Computed values

Compound & Symmetry & Case & Functional & Result \\
\hline
V5Sb4 & I4/m & 121Sb Mössbauer spectrum & r²SCAN & isomer shift against InSb (Sb) 0.53 mm/s; quadrupole coupling (Sb) 6.84 mm/s; field gradient Vzz (Sb) -15.6 ×10²¹ V/m²; field gradient's asymmetry (Sb) 0.00 \\
MgSc4Zn5 & P4/mmm, #123 & - & r²SCAN & field gradient Vzz (Mg) -0.70 ×10²¹ V/m²; field gradient's asymmetry (Mg) 0.00; quadrupole coupling size (Mg) 3.37 MHz; highest NQR line (Mg) 1.01 MHz \\
Cl18Cs2Nb6Pb & R-3, #148 & - & r²SCAN+rVV10 & shear modulus 13.9 GPa; Young's modulus 35.5 GPa; Poisson ratio 0.28; density 4.11 g/cm³; hydrostatic bulk modulus 26.8 GPa; universal anisotropy index 0.87 \\
Cl3SU & Imma, #74 & - & r²SCAN+rVV10 shifted to the HSE06 gap & refractive index at long wavelengths 2.15; electronic permittivity 4.64; refractive index at 589 nm 2.34; birefringence at long wavelengths 0.351; birefringence at 589 nm 0.501; onset of direct absorption at 1 per μm 2.43 eV \\
Pd3PtCu & P21/m & - & r²SCAN & magnetisation 0.22 T; spin polarisation at Fermi level -61 % \\
BaGa2O6Ti & C2/c, #15 & - & r²SCAN & electrons per atom (filled shells, Ba 5p) 5.9; band centre from the valence band top (filled shells, Ba 5p) -10.02 eV; electrons per atom (filled shells, Ga 4s) 0.5; band centre from the valence band top (filled shells, Ga 4s) -5.28 eV; electrons per atom (filled shells, Ga 4p) 0.8; band centre from the valence band top (filled shells, Ga 4p) -2.91 eV \\
MoSb2Se & P21/c, #14 & - & r²SCAN & absorption of a small sphere in water (400 to 700 nm) 7.9 μm²/μm³; absorption of a small sphere in water (700 to 1350 nm) 2.1 μm²/μm³ \\
FeRh5Zn2 & I4/mmm, #139 & - & r²SCAN & resistivity times mean free path along worst axis 29.5 ×10⁻¹⁶ Ω m² \\
La4AgGaO & Cmcm & - & r²SCAN & mean Bader charge (La) 1.28 e; mean Bader charge (Ag) -1.79 e; mean Bader charge (Ga) -1.89 e; mean Bader charge (O) -1.46 e \\
Hf6Co2Pt & Immm & - & r²SCAN & volume 19 Å³ per atom \\
La6SSb2Se3 & C2/m, #12 & - & r²SCAN+rVV10 & resistivity times mean free path along worst axis 31.7 ×10⁻¹⁶ Ω m² \\
MnPt12Sb3 & P4/mmm, #123 & - & r²SCAN & nearest neighbours (Pt–Sb) 2.76 Å; nearest neighbours (Mn–Pt) 2.78 Å; nearest neighbours (Pt–Pt) 2.78 Å \\